{"compound": "PdAu4In", "system": "(100) film, about 9 Å thick (on the ordered crystal's own axes), with Ni for the outermost Au", "method": "MGGAC", "remark": "doubtful", "N(E) within ~0.2 eV of EF [states/eV per atom]": 0.647}
{"compound": "CuNiPtTa", "space_group": "I-4m2, tetragonal", "system": "(100) surface plane, t_film = 3.8 Å", "method": "DFT-PBEsol", "electron work function [eV]": 4.94}